Calculated properties

With DFT (r2SCAN), we obtain for an H atom (of a hydroxyl; nearest O at 1.007 and 1.53 Å; its O has Zn at 2.01 Å (which has 5 O), Zn at 2.04 Å (4 O), Zn at 2.08 Å (5 O)) at interstitial H (charge +1; as a hydroxyl; nearest metals Zn at 2.3 Å, Zn at 2.3 Å, Zn at 2.5 Å, In at 2.6 Å and In at 2.7 Å) in In-Ga-Zn oxide (amorphous, 3:1:2 metal atomic ratio) (remark: such values missed their lab check, which had only other elements; a learned potential made the glass) a quadrupole coupling C_Q of ²H of 0.170 MHz and a field-gradient asymmetry η of 0.06.
With HSE06 on r2SCAN geometries, we obtain for an H atom (of a hydroxyl; nearest O at 1.007 and 1.58 Å; its O has Ga at 1.87 Å (which has 4 O), Ga at 1.94 Å (6 O)) at interstitial H (charge +1; as a hydroxyl; nearest metals Ga at 2.3 Å, In at 2.4 Å, Ga at 2.5 Å, Ga at 2.8 Å and In at 3.0 Å) in amorphous In-Ga-Zn oxide (In:Ga:Zn = 2:1:1) (remark: such values missed their lab check, which had only other elements; a learned potential made the glass) a quadrupole coupling C_Q of ²H of 0.172 MHz and a field-gradient asymmetry η of 0.13.
Calculations on an H atom (neighbours Ga at 1.62 Å (which has 3 O), Ga at 1.88 Å (3 O); nearest O at 2.63 and 2.64 Å; H at 2.26 Å) at an O vacancy holding two H (charge 0; as two H on metals; the missing O was bonded to 2 Ga and 1 Zn; nearest metals Ga at 1.7 Å, Ga at 1.9 Å, Zn at 2.0 Å, Zn at 3.8 Å and In at 3.9 Å) in am-InGaZnO4 with HSE06 on r2SCAN geometries (remark: such values missed their lab check, which had only other elements; a learned potential made the glass) yield a quadrupole coupling C_Q of ²H of 0.074 MHz and a field-gradient asymmetry η of 0.26.
Calculations on an H atom (neighbours Zn at 1.71 Å (which has 3 O), In at 1.94 Å (4 O), Zn at 1.98 Å (3 O); nearest O at 2.66 and 2.69 Å; H at 2.12 Å) at an O vacancy holding two H (charge 0; as two H on metals; the missing O was bonded to 1 In and 3 Zn; nearest metals Zn at 2.0 Å, Zn at 2.1 Å, In at 2.4 Å, Zn at 2.6 Å and Zn at 2.6 Å) in amorphous In-Zn oxide (In:Zn = 1:5) with LAK on r2SCAN geometries (remark: such values missed their lab check, which had only other elements; a learned potential made the glass) yield a quadrupole coupling C_Q of ²H of 0.054 MHz and a field-gradient asymmetry η of 0.68.
With DFT (r2SCAN), we obtain for an H atom (of a hydroxyl; nearest O at 0.976 and 2.13 Å; its O has Ga at 1.90 Å (which has 3 O), Ga at 2.02 Å (5 O)) at an O vacancy holding two H (charge +2; as one H on metal and a hydroxyl; the missing O was bonded to 2 Ga and 2 Zn; nearest metals Ga at 1.8 Å, Zn at 2.6 Å, Zn at 2.9 Å, Ga at 3.0 Å and Zn at 3.1 Å) in amorphous Ga-Zn-O with Ga:Zn = 1:1 (remark: such values missed their lab check, which had only other elements; a learned potential made the glass) a quadrupole coupling C_Q of ²H of 0.265 MHz and a field-gradient asymmetry η of 0.11.
With HSE06 on r2SCAN geometries, we obtain for an H atom (of a hydroxyl; nearest O at 1.003 and 1.64 Å; its O has In at 2.16 Å (which has 6 O), In at 2.17 Å (6 O), In at 2.38 Å (5 O)) at interstitial H (charge +1; as a hydroxyl; nearest metals Zn at 2.4 Å, In at 2.7 Å, In at 2.9 Å, In at 2.9 Å and In at 2.9 Å) in In-Ga-Zn oxide (amorphous, 5:1:3 metal atomic ratio) (remark: such values missed their lab check, which had only other elements; a learned potential made the glass; includes a lasting rearrangement of the glass) a quadrupole coupling C_Q of ²H of 0.185 MHz and a field-gradient asymmetry η of 0.02.
Calculations on an H atom (neighbours Ga at 1.63 Å (which has 4 O), Ga at 1.95 Å (4 O); nearest O at 2.38 and 2.40 Å) at an O vacancy holding two H (charge +2; as one H on metal and a hydroxyl; the missing O was bonded to 3 Ga; nearest metals Ga at 1.8 Å, Ga at 1.9 Å, Ga at 2.2 Å, Ga at 2.8 Å and Ga at 2.9 Å) in am-Ga2O3 with LAK on r2SCAN geometries (remark: such values missed their lab check, which had only other elements; a learned potential made the glass) yield a quadrupole coupling C_Q of ²H of 0.060 MHz and a field-gradient asymmetry η of 0.54.
Calculations on an H atom (neighbours Ga at 1.56 Å (which has 3 O), Ga at 1.87 Å (4 O); nearest O at 2.43 and 2.45 Å) at an O vacancy holding two H (charge 0; as two H on metals; the missing O was bonded to 3 Ga; nearest metals Ga at 1.6 Å, Ga at 2.2 Å, Ga at 3.1 Å, Zn at 3.2 Å and Ga at 3.3 Å) in amorphous Ga-Zn-O with Ga:Zn = 2:1 with LAK on r2SCAN geometries (remark: such values missed their lab check, which had only other elements; a learned potential made the glass) yield a quadrupole coupling C_Q of ²H of 0.095 MHz and a field-gradient asymmetry η of 0.17.
Calculations on an H atom (neighbours Zn at 1.71 Å (which has 3 O), Zn at 1.74 Å (4 O); nearest O at 2.50 and 2.61 Å) at interstitial H (charge -1; as H on metal; nearest metals Zn at 1.7 Å, Zn at 1.7 Å, In at 2.7 Å, In at 3.2 Å and Zn at 3.4 Å) in In-Ga-Zn oxide (amorphous, 2:1:2 metal atomic ratio) with DFT (r2SCAN) (remark: such values missed their lab check, which had only other elements; a learned potential made the glass; usually not the lowest form at this charge) yield a quadrupole coupling C_Q of ²H of 0.036 MHz and a field-gradient asymmetry η of 0.88.
Calculations on an H atom (neighbours Zn at 1.62 Å (which has 3 O), Zn at 1.75 Å (3 O), Zn at 2.23 Å (4 O); nearest O at 2.64 and 2.73 Å) at interstitial H (charge -1; as H on metal; nearest metals Zn at 1.6 Å, Zn at 1.7 Å, Zn at 2.2 Å, Zn at 2.8 Å and Zn at 3.2 Å) in amorphous Ga-Zn-O with Ga:Zn = 1:5 with HSE06 on r2SCAN geometries (remark: such values missed their lab check, which had only other elements; a learned potential made the glass; usually not the lowest form at this charge; includes a lasting rearrangement of the glass) yield a quadrupole coupling C_Q of ²H of 0.075 MHz and a field-gradient asymmetry η of 0.33.
With HSE06 on r2SCAN geometries, we obtain for an H atom (of a hydroxyl; nearest O at 1.020 and 1.48 Å; its O has In at 2.14 Å (which has 6 O), In at 2.18 Å (6 O), In at 2.22 Å (6 O)) at interstitial H (charge -1; as a hydroxyl; nearest metals Zn at 2.4 Å, Zn at 2.6 Å, Ga at 2.7 Å, In at 2.8 Å and In at 2.8 Å) in amorphous In-Ga-Zn oxide (In:Ga:Zn = 4:2:3) (remark: such values missed their lab check, which had only other elements; a learned potential made the glass; metals trap two of the electrons, and in HSE06 such forms are almost never as stable as charge +1) a quadrupole coupling C_Q of ²H of 0.147 MHz and a field-gradient asymmetry η of 0.05.
Calculations on an H atom (neighbours In at 1.80 Å (which has 4 O), In at 2.36 Å (5 O); nearest O at 2.52 and 2.80 Å) at an O vacancy holding one H (charge +1; as H on metal; the missing O was bonded to 2 In, 1 Ga and 1 Zn; nearest metals In at 2.1 Å, Ga at 2.1 Å, In at 2.2 Å, Zn at 2.4 Å and Zn at 3.4 Å) in amorphous In-Ga-Zn oxide (In:Ga:Zn = 4:1:1) with HSE06 on r2SCAN geometries (remark: such values missed their lab check, which had only other elements; a learned potential made the glass) yield a quadrupole coupling C_Q of ²H of 0.050 MHz and a field-gradient asymmetry η of 0.12.
Calculations on an H atom (neighbours Zn at 1.63 Å (which has 3 O), Zn at 1.98 Å (4 O); nearest O at 2.72 and 2.72 Å) at interstitial H (charge -1; as H on metal; nearest metals Zn at 1.6 Å, Zn at 2.0 Å, Zn at 2.5 Å, Zn at 2.7 Å and Zn at 3.1 Å) in amorphous In-Ga-Zn oxide (In:Ga:Zn = 1:1:4) with HSE06 on r2SCAN geometries (remark: such values missed their lab check, which had only other elements; a learned potential made the glass; usually not the lowest form at this charge) yield a quadrupole coupling C_Q of ²H of 0.055 MHz and a field-gradient asymmetry η of 0.31.
With HSE06 on r2SCAN geometries, we obtain for an H atom (neighbours In at 1.81 Å (which has 4 O), Ga at 1.91 Å (4 O); nearest O at 2.42 and 2.56 Å) at interstitial H (charge -1; as H on metal; nearest metals In at 1.8 Å, Ga at 1.9 Å, Zn at 3.3 Å, In at 3.4 Å and In at 3.4 Å) in In-Ga-Zn oxide (amorphous, 2:2:1 metal atomic ratio) (remark: such values missed their lab check, which had only other elements; a learned potential made the glass; usually not the lowest form at this charge; includes a lasting rearrangement of the glass) a quadrupole coupling C_Q of ²H of 0.064 MHz and a field-gradient asymmetry η of 0.27.
With HSE06 on r2SCAN geometries, we obtain for an H atom (of a hydroxyl; nearest O at 0.985 and 2.14 Å; its O has Ga at 2.01 Å (which has 5 O), Zn at 2.14 Å (4 O), In at 2.33 Å (6 O)) at interstitial H (charge +1; as a hydroxyl; nearest metals Ga at 2.5 Å, Zn at 2.7 Å, In at 2.8 Å, Ga at 3.4 Å and Ga at 3.4 Å) in In-Ga-Zn oxide (amorphous, 1:3:2 metal atomic ratio) (remark: such values missed their lab check, which had only other elements; a learned potential made the glass) a quadrupole coupling C_Q of ²H of 0.243 MHz and a field-gradient asymmetry η of 0.03.
With HSE06 on r2SCAN geometries, we obtain for an H atom (of a hydroxyl; nearest O at 0.995 and 1.69 Å; its O has Ga at 1.96 Å (which has 5 O), In at 2.15 Å (6 O)) at interstitial H (charge +1; as a hydroxyl; nearest metals Ga at 2.4 Å, Ga at 2.5 Å, In at 2.5 Å, Ga at 2.8 Å and Ga at 2.9 Å) in amorphous In-Ga-O with In:Ga = 1:5 (remark: such values missed their lab check, which had only other elements; a learned potential made the glass) a quadrupole coupling C_Q of ²H of 0.201 MHz and a field-gradient asymmetry η of 0.12.